| Formula | Case | Theory | Remark | Thermodynamic charge-state transition energy (+2/0) measured from the valence band top of 4H-SiC [eV] |
|---|---|---|---|---|
| vacant C site near the interface of SiO2 on 4H-SiC(1-100) | 0.2 Å into 4H-SiC from interface 2, site bonded to 1 O + 3 Si | HISS | one site in one model; the defect moves or rebonds away from this site; includes a wider rearrangement of the stack; the same calculation in HSE06 missed its lab check | 0.58 |